Simulation summary

1. monoclinic hafnium oxide [No. 14], defect pair of La at the Hf position and Zr at the Hf position, charge +1, spin 1, about C1 symmetry, nucleus: Zr with 7 O at 2.05 to 2.20 Å, part of the defect, 2.05 Å from the atom with the most spin: r²SCAN on HSE06 geometries (remark: the isotropic part lacks core polarization; in a test radical the isotropic part was over 25% off the all-electron value) ⁹¹Zr dipolar hyperfine term T (A∥ = a_iso + 2T) -0.28 MHz
2. alpha-Al2O3 [R-3c], Nb on Al's site, net spin 1 μB at charge +1 and 2 μB at charge 0: r²SCAN + one-dimensional multiphonon theory with HSE06 coupling (remark: other routes probably dominate; such values missed their lab check badly, and real capture can be far faster) electron capture cross-section σn at 300 K via direct multiphonon emission, defect charge q = +1 before capture 3.3e-21 cm²